Simulation summary

- rutile titanium dioxide in P42/mnm, No. 136, Mo(Ti), q = 0, S = 1, near-C2h point group: PBEsol on HSE06 geometries net spin magnetization summed over all Mo sites 1.19 electrons, net spin magnetization summed over all O sites 0.28 electrons, net spin magnetization summed over all Ti sites 0.53 electrons